Computed values

* bixbyite indium sesquioxide, zinc–nitrogen complex (ZnIn–NO), charge +3, spin 1/2, on the In site with 6 O at a mean 2.19 Å, about C1 symmetry, nucleus: In with 6 O at 2.10 to 2.24 Å, 3.03 Å from the atom with the most spin: r2SCAN on HSE06 geometries ¹¹⁵In nuclear quadrupole coupling constant 153 MHz, net spin within the atom's Voronoi cell 0.009 electrons